Relaxed structures from a DFT study of Mn on Ga's site at the Ga core of the perfect 60° dislocation in GaAs (F-43m)

They can include metastable forms and reference structures, such as a clean host or a free molecule. Learned potentials proposed many of the starting structures, and made any amorphous part.

The defect in the dipole's cell (As288Ga287Mn, charge -2, net moment 4 μB), relaxed in r2SCAN:
576
Lattice="18.9511 -19.7375 -0.8986 22.6495 19.7375 0.508 0 0 16.0337" pbc="T T T"
As 24.898 -0.369 -0.229
As 23.035 -3.696 0.011
Ga 18.341 -2.878 -0.002
Ga 25.333 -2.804 0.008
Ga 23.186 -6.156 0.14
As 16.103 -3.753 0.086
As 20.644 -16.857 0.208
Ga 23.023 -16.023 0.206
As 23.19 -13.557 0.235
As 25.609 -10.273 0.229
Ga 20.929 -9.447 0.221
As 20.879 -6.987 0.162
As 27.962 -6.918 0.205
Ga 16.268 -6.193 0.224
As 30.338 -3.437 0.193
Ga 16.117 -16.035 0.266
As 16.274 -13.579 0.326
Ga 25.555 -12.763 0.252
Ga 18.577 -12.738 0.265
As 18.624 -10.282 0.266
Ga 27.956 -9.432 0.271
Ga 30.305 -5.981 0.276
Ga 14.065 -9.482 0.386
As 14.012 -7.059 0.39
Ga 11.646 -3.017 0.417
As 11.14 -0.643 0.387
As 11.781 -10.293 0.512
Ga 32.864 -2.742 0.496
Ga 9.474 -6.368 0.623
As 7.162 -7.047 0.728
As 9.472 -3.986 0.747
As 40.428 -0.433 0.662
As 33.505 -0.318 0.721
Ga 35.907 0.441 0.681
As 36.459 2.867 0.836
Ga 5.169 -2.854 0.879
Ga 1.196 0.445 1.048
Ga 32.106 3.952 1.008
Ga 34.433 7.035 0.962
As 5.709 -0.438 1.074
Ga 8.134 0.333 1.07
As 8.822 2.743 1.138
As 32.121 6.348 1.062
As 29.872 3.084 1.154
Ga 27.556 7.082 1.247
Ga 29.812 10.283 1.167
Ga 11.36 3.451 1.272
As 11.317 6.001 1.253
Ga 13.654 6.923 1.332
As 13.661 9.442 1.279
As 27.52 9.503 1.265
Ga 25.33 13.593 1.344
Ga 25.453 3.755 1.37
As 18.409 6.15 1.411
As 25.306 6.203 1.358
Ga 20.716 6.98 1.404
As 20.671 9.444 1.379
Ga 16.004 10.271 1.352
Ga 22.973 10.286 1.354
As 23.027 12.743 1.383
As 16.066 12.759 1.357
Ga 18.424 13.559 1.399
As 25.503 16.045 1.423
As 14.448 -0.543 1.548
As 16.258 2.833 1.468
As 23.218 2.86 1.501
Ga 18.562 3.683 1.493
As 18.623 16.022 1.459
Ga 20.994 16.868 1.468
Ga 16.679 0.385 1.67
Ga 23.637 0.407 1.696
As 21.368 -0.434 1.752
As 28.327 -0.431 1.847
As 19.526 -3.713 2.024
Ga 21.804 -2.874 1.979
As 26.623 -3.65 2.053
Ga 14.935 -2.928 2.073
Ga 30.273 0.876 2.103
Ga 19.533 -16.021 2.221
Ga 22.039 -12.731 2.24
As 22.094 -10.266 2.227
Ga 24.425 -9.448 2.223
As 17.423 -7.011 2.228
As 24.393 -6.974 2.159
Ga 19.702 -6.167 2.157
Ga 26.719 -6.122 2.182
Ga 28.989 -2.781 2.176
As 17.198 -16.88 2.257
As 19.709 -13.562 2.261
Ga 15.178 -12.728 2.345
As 29.121 -10.318 2.294
Ga 17.483 -9.457 2.275
As 31.479 -6.89 2.312
As 15.199 -10.293 2.375
Ga 12.87 -6.265 2.413
As 12.752 -3.852 2.4
Ga 10.636 -9.523 2.54
Ga 33.855 -6.12 2.457
As 34.019 -3.637 2.505
As 10.613 -7.124 2.599
Ga 36.45 -2.862 2.57
As 36.973 -0.43 2.676
Ga 39.349 0.422 2.674
Ga 6.073 -6.205 2.757
Ga 8.461 -3.093 2.794
Ga 32.582 0.73 2.773
As 6.159 -3.773 2.858
Ga 35.456 3.79 2.86
As 35.538 6.213 2.943
As 2.271 -0.411 3.046
As 33.168 3.089 2.978
As 9.049 -0.726 3.097
Ga 4.648 0.439 3.076
As 5.204 2.866 3.106
Ga 7.653 3.621 3.138
Ga 30.987 7.11 3.09
As 30.962 9.514 3.148
Ga 28.753 3.896 3.17
As 7.761 6.113 3.162
As 28.71 6.309 3.233
Ga 10.142 6.893 3.236
As 12.673 2.705 3.313
Ga 12.491 10.322 3.262
Ga 26.392 10.311 3.284
As 26.425 12.747 3.332
Ga 13.149 0.236 3.432
As 26.592 2.897 3.394
Ga 14.993 3.634 3.429
As 14.882 6.119 3.36
As 21.884 6.159 3.414
Ga 17.21 6.964 3.401
Ga 24.16 7.014 3.364
As 17.182 9.442 3.365
As 24.111 9.464 3.353
Ga 19.51 10.264 3.383
As 19.573 12.73 3.4
Ga 21.9 13.569 3.397
Ga 24.431 16.894 3.442
As 19.771 2.858 3.523
Ga 22.049 3.699 3.485
As 22.097 16.027 3.462
As 17.901 -0.445 3.723
Ga 20.164 0.41 3.712
Ga 27.068 0.475 3.731
As 24.83 -0.433 3.77
As 23.023 -3.705 4.015
Ga 18.341 -2.879 4.006
Ga 25.335 -2.866 4.009
Ga 23.185 -6.166 4.146
As 16.103 -3.753 4.095
As 20.644 -16.857 4.217
Ga 23.023 -16.023 4.214
As 23.189 -13.557 4.243
As 25.608 -10.274 4.237
Ga 20.929 -9.449 4.229
As 20.877 -6.989 4.17
As 27.961 -6.921 4.213
Ga 16.269 -6.193 4.232
As 30.359 -3.467 4.224
Ga 16.118 -16.034 4.275
As 16.274 -13.579 4.334
Ga 25.555 -12.763 4.26
Ga 18.578 -12.738 4.273
As 18.624 -10.283 4.274
Ga 27.956 -9.435 4.28
Ga 30.31 -6.004 4.298
Ga 14.066 -9.481 4.395
As 14.012 -7.058 4.399
Ga 11.646 -3.018 4.426
As 11.14 -0.644 4.395
As 11.783 -10.29 4.521
Ga 32.883 -2.744 4.51
Ga 9.473 -6.37 4.631
As 7.161 -7.05 4.736
As 40.429 -0.432 4.669
As 33.514 -0.318 4.739
Ga 35.916 0.441 4.695
As 9.472 -3.987 4.755
As 36.459 2.868 4.843
Ga 5.169 -2.854 4.887
Ga 32.129 3.961 5.017
Ga 34.438 7.039 4.97
As 5.708 -0.438 5.082
Ga 8.133 0.332 5.078
Ga 1.196 0.445 5.055
As 8.822 2.743 5.147
As 32.125 6.354 5.071
As 29.893 3.106 5.163
Ga 29.812 10.279 5.175
Ga 11.36 3.45 5.28
As 11.317 6.001 5.261
Ga 13.654 6.922 5.34
Ga 27.559 7.074 5.253
As 13.66 9.442 5.287
As 27.52 9.496 5.271
Ga 25.456 3.728 5.399
As 18.407 6.15 5.419
As 25.313 6.181 5.358
Ga 20.714 6.98 5.413
As 20.67 9.443 5.388
Ga 16.004 10.271 5.36
Ga 22.973 10.286 5.364
As 23.027 12.743 5.392
As 16.066 12.758 5.365
Ga 18.424 13.559 5.407
Ga 25.33 13.594 5.353
As 25.502 16.045 5.431
As 16.257 2.833 5.476
As 23.215 2.856 5.508
Ga 18.561 3.683 5.502
As 18.623 16.023 5.467
Ga 20.994 16.869 5.476
As 14.447 -0.543 5.557
Ga 16.678 0.385 5.679
Ga 23.63 0.414 5.731
As 21.368 -0.44 5.757
As 28.276 -0.363 5.804
As 19.524 -3.715 6.032
Ga 21.803 -2.88 5.99
As 26.609 -3.656 6.066
Ga 14.935 -2.928 6.082
Ga 28.958 -2.768 6.143
Ga 30.272 0.894 6.078
Ga 19.533 -16.021 6.23
Ga 22.039 -12.731 6.248
As 22.094 -10.267 6.236
Ga 24.425 -9.45 6.232
As 17.422 -7.012 6.236
As 24.392 -6.975 6.168
Ga 19.702 -6.169 6.166
Ga 26.722 -6.133 6.194
As 17.198 -16.88 6.266
As 19.709 -13.562 6.27
As 29.121 -10.32 6.303
Ga 17.483 -9.458 6.284
As 31.484 -6.9 6.328
Ga 15.177 -12.729 6.354
As 15.198 -10.294 6.383
Ga 12.87 -6.265 6.421
As 12.752 -3.852 6.409
Ga 10.636 -9.523 6.549
Ga 33.858 -6.123 6.467
As 34.025 -3.641 6.519
As 10.613 -7.123 6.608
Ga 36.454 -2.863 6.58
As 36.98 -0.431 6.687
Ga 39.354 0.422 6.684
Ga 6.073 -6.206 6.765
Ga 8.461 -3.094 6.802
Ga 32.573 0.723 6.786
As 6.159 -3.775 6.865
Ga 35.457 3.785 6.87
As 33.168 3.083 6.991
As 35.537 6.21 6.952
As 9.048 -0.727 7.105
As 2.27 -0.41 7.054
Ga 4.647 0.44 7.085
As 5.203 2.866 7.114
Ga 7.652 3.621 7.146
Ga 30.99 7.112 7.1
Ga 28.76 3.901 7.186
As 7.761 6.112 7.17
As 28.712 6.312 7.243
Ga 10.141 6.891 7.245
As 30.963 9.515 7.157
As 12.672 2.704 7.321
Ga 12.493 10.314 7.274
Ga 26.392 10.307 7.291
As 26.425 12.744 7.339
Ga 13.149 0.235 7.44
As 26.595 2.909 7.423
Ga 14.993 3.633 7.437
As 14.881 6.118 7.367
As 21.885 6.156 7.421
Ga 17.209 6.963 7.41
Ga 24.165 7.001 7.367
As 17.182 9.441 7.372
As 24.113 9.455 7.357
Ga 19.51 10.263 7.391
As 19.573 12.73 7.408
Ga 21.899 13.572 7.404
As 19.771 2.856 7.531
Ga 22.049 3.697 7.5
As 22.097 16.029 7.47
Ga 24.431 16.895 7.45
As 17.903 -0.446 7.73
Ga 20.166 0.408 7.723
Ga 27.049 0.491 7.742
As 24.822 -0.432 7.789
As 23.02 -3.706 8.027
Ga 18.341 -2.879 8.015
Ga 25.329 -2.867 8.028
As 16.103 -3.753 8.104
As 20.643 -16.857 8.226
Ga 23.023 -16.023 8.223
As 25.608 -10.275 8.247
Ga 20.929 -9.449 8.238
As 20.877 -6.99 8.179
As 27.961 -6.922 8.224
Ga 16.269 -6.193 8.24
Ga 23.186 -6.168 8.157
As 30.348 -3.444 8.208
Ga 16.118 -16.034 8.285
As 16.275 -13.579 8.343
As 23.189 -13.557 8.252
Ga 25.554 -12.764 8.269
Ga 18.578 -12.738 8.282
As 18.624 -10.283 8.283
Ga 27.956 -9.438 8.289
Ga 30.305 -5.993 8.299
Ga 14.067 -9.48 8.403
As 14.012 -7.058 8.408
Ga 11.646 -3.018 8.434
As 11.139 -0.644 8.403
As 11.783 -10.29 8.53
Ga 32.88 -2.74 8.517
Ga 9.474 -6.37 8.64
As 7.161 -7.049 8.745
As 40.43 -0.432 8.68
As 33.516 -0.318 8.748
Ga 35.918 0.442 8.702
As 9.472 -3.987 8.763
Ga 5.169 -2.854 8.895
As 36.461 2.869 8.854
Ga 32.129 3.963 9.029
Ga 34.438 7.04 8.979
As 5.708 -0.438 9.09
Ga 8.133 0.332 9.086
Ga 1.197 0.445 9.065
As 32.126 6.356 9.081
As 8.822 2.743 9.155
As 29.893 3.114 9.179
Ga 29.812 10.279 9.184
Ga 11.36 3.45 9.288
As 11.317 6 9.27
Ga 13.655 6.918 9.349
Ga 27.559 7.075 9.266
As 13.663 9.435 9.296
As 27.52 9.497 9.279
Ga 25.455 3.734 9.431
As 18.407 6.149 9.426
As 25.311 6.185 9.369
Ga 20.714 6.979 9.421
As 20.67 9.443 9.394
Ga 16.005 10.268 9.369
Ga 22.972 10.288 9.365
As 23.026 12.744 9.397
As 16.069 12.756 9.374
Ga 18.426 13.557 9.416
Ga 25.33 13.593 9.36
As 25.502 16.045 9.438
As 16.257 2.832 9.484
As 23.214 2.858 9.522
Ga 18.561 3.682 9.511
As 18.627 16.021 9.476
Ga 20.996 16.868 9.485
As 14.448 -0.543 9.565
Ga 16.68 0.384 9.688
As 21.366 -0.44 9.769
As 28.273 -0.361 9.78
Ga 23.627 0.416 9.758
As 19.524 -3.715 10.042
Ga 21.803 -2.88 10.005
As 26.609 -3.655 10.079
Ga 14.935 -2.928 10.091
Ga 28.958 -2.77 10.141
Ga 30.272 0.888 10.056
Ga 19.533 -16.021 10.239
As 22.094 -10.266 10.245
Ga 24.425 -9.449 10.241
As 17.422 -7.012 10.245
As 24.392 -6.975 10.178
Ga 19.701 -6.168 10.176
Ga 26.721 -6.132 10.204
As 17.198 -16.88 10.275
As 19.709 -13.562 10.279
Ga 22.039 -12.731 10.257
As 29.121 -10.32 10.312
Ga 17.482 -9.458 10.293
As 31.485 -6.902 10.326
Ga 15.176 -12.73 10.362
As 15.198 -10.295 10.392
Ga 12.87 -6.264 10.43
As 12.752 -3.852 10.417
Ga 33.858 -6.123 10.473
As 34.025 -3.641 10.524
Ga 10.637 -9.522 10.558
As 10.614 -7.123 10.616
Ga 36.454 -2.863 10.587
As 36.978 -0.431 10.696
Ga 39.352 0.422 10.693
Ga 6.074 -6.204 10.773
Ga 8.461 -3.093 10.81
Ga 32.565 0.721 10.792
As 6.159 -3.773 10.874
Ga 35.452 3.784 10.88
As 33.162 3.082 11.004
As 35.536 6.209 10.961
As 9.049 -0.726 11.113
As 2.271 -0.411 11.063
Ga 4.648 0.439 11.093
As 5.203 2.865 11.123
Ga 30.989 7.112 11.111
Ga 7.652 3.621 11.155
Ga 28.759 3.899 11.208
As 7.76 6.112 11.179
As 30.963 9.516 11.166
As 12.673 2.705 11.33
As 28.711 6.312 11.255
Ga 10.141 6.891 11.254
Ga 12.494 10.313 11.278
Ga 26.393 10.311 11.299
As 26.425 12.747 11.347
Ga 13.15 0.236 11.448
As 26.593 2.911 11.444
Ga 14.994 3.633 11.447
As 14.882 6.118 11.377
As 21.883 6.159 11.428
Ga 17.21 6.963 11.419
Ga 24.156 7.022 11.369
As 17.183 9.44 11.382
As 24.109 9.469 11.36
Ga 19.511 10.263 11.399
As 19.574 12.729 11.417
Ga 21.9 13.568 11.413
As 19.769 2.857 11.539
Ga 22.046 3.698 11.515
As 22.098 16.027 11.479
Ga 24.431 16.894 11.459
As 17.902 -0.445 11.739
Ga 20.166 0.409 11.736
Ga 27.059 0.483 11.742
As 24.824 -0.426 11.805
As 23.022 -3.703 12.039
Ga 18.342 -2.878 12.025
Ga 25.332 -2.861 12.044
As 16.104 -3.752 12.112
As 20.644 -16.857 12.234
Ga 23.023 -16.024 12.232
Ga 20.928 -9.449 12.247
As 20.877 -6.989 12.188
As 27.962 -6.921 12.233
Ga 16.269 -6.192 12.249
Ga 23.185 -6.165 12.167
As 30.357 -3.467 12.201
Ga 16.116 -16.035 12.293
As 23.189 -13.557 12.26
Ga 25.554 -12.764 12.277
Ga 18.577 -12.739 12.291
As 18.623 -10.283 12.292
As 25.608 -10.275 12.255
Ga 27.955 -9.436 12.297
Ga 30.311 -6.002 12.297
As 16.274 -13.58 12.352
Ga 14.067 -9.48 12.412
As 14.013 -7.058 12.416
Ga 11.646 -3.017 12.443
As 11.14 -0.643 12.411
As 11.783 -10.29 12.538
Ga 32.878 -2.741 12.52
Ga 9.475 -6.368 12.648
As 40.43 -0.433 12.688
Ga 35.908 0.44 12.709
As 7.162 -7.046 12.753
As 9.472 -3.985 12.772
As 33.505 -0.317 12.757
Ga 5.169 -2.854 12.904
As 36.458 2.866 12.863
Ga 32.118 3.961 13.042
Ga 34.437 7.039 12.988
As 5.708 -0.438 13.099
Ga 8.133 0.333 13.095
Ga 1.197 0.445 13.073
As 32.126 6.355 13.091
As 8.822 2.743 13.163
As 29.883 3.116 13.202
Ga 29.813 10.283 13.193
Ga 11.36 3.45 13.297
As 11.318 6.001 13.278
Ga 27.559 7.081 13.277
As 13.661 9.44 13.305
As 27.521 9.503 13.288
Ga 25.442 3.782 13.436
As 18.409 6.15 13.436
As 25.302 6.218 13.365
Ga 13.655 6.921 13.358
Ga 20.716 6.981 13.43
As 20.671 9.444 13.403
Ga 16.005 10.27 13.378
Ga 22.973 10.286 13.378
As 23.027 12.743 13.408
As 16.068 12.757 13.383
Ga 18.425 13.558 13.425
Ga 25.331 13.593 13.369
As 25.503 16.045 13.447
As 16.257 2.834 13.493
As 23.217 2.859 13.525
Ga 18.562 3.683 13.521
As 18.625 16.022 13.485
Ga 20.995 16.867 13.494
As 14.448 -0.542 13.573
As 28.304 -0.398 13.734
Ga 16.679 0.386 13.697
As 21.375 -0.43 13.775
Ga 23.646 0.412 13.796
Ga 21.806 -2.87 14.017
Ga 30.256 0.86 14.02
As 19.528 -3.712 14.05
As 26.613 -3.649 14.091
Ga 14.936 -2.927 14.099
Ga 28.968 -2.767 14.118
Ga 19.533 -16.021 14.246
Ga 24.425 -9.447 14.249
As 24.392 -6.974 14.187
Ga 19.702 -6.166 14.185
Ga 26.719 -6.122 14.212
As 17.198 -16.881 14.283
As 19.709 -13.562 14.287
Ga 22.039 -12.731 14.265
As 22.094 -10.266 14.253
As 29.121 -10.318 14.32
Ga 17.482 -9.457 14.301
As 17.423 -7.011 14.253
As 31.481 -6.892 14.338
Ga 15.175 -12.73 14.371
As 15.198 -10.295 14.401
Ga 12.871 -6.263 14.438
As 12.752 -3.85 14.426
Ga 33.856 -6.12 14.481
As 34.019 -3.638 14.533
Ga 10.639 -9.519 14.566
As 10.615 -7.12 14.625
Ga 36.449 -2.863 14.596
As 36.975 -0.431 14.702
Ga 39.35 0.422 14.7
Ga 6.074 -6.204 14.782
Ga 8.462 -3.093 14.819
Ga 32.536 0.721 14.799
As 6.159 -3.773 14.883
Ga 35.449 3.782 14.887
As 33.16 3.075 15.01
As 35.535 6.207 14.969
As 9.049 -0.726 15.122
As 2.271 -0.411 15.071
Ga 4.648 0.439 15.102
As 5.204 2.865 15.131
Ga 30.99 7.12 15.118
Ga 7.653 3.621 15.163
Ga 28.711 3.91 15.207
As 7.761 6.112 15.187
As 30.966 9.522 15.174
As 12.673 2.705 15.339
As 28.716 6.324 15.264
Ga 10.142 6.893 15.262
Ga 12.492 10.32 15.288
Ga 26.393 10.311 15.309
As 26.552 2.925 15.404
As 14.882 6.119 15.386
As 21.884 6.159 15.438
Ga 17.211 6.964 15.427
Ga 24.161 7.014 15.387
As 17.183 9.441 15.39
As 24.111 9.465 15.375
Ga 19.511 10.264 15.409
As 19.573 12.73 15.426
As 26.425 12.747 15.357
Ga 21.9 13.569 15.422
Ga 13.15 0.236 15.457
As 19.772 2.858 15.548
Ga 14.993 3.634 15.455
Ga 22.052 3.699 15.516
As 22.098 16.027 15.488
Ga 24.431 16.894 15.468
As 17.903 -0.444 15.747
Ga 20.167 0.409 15.739
Mn 27.218 0.528 15.793
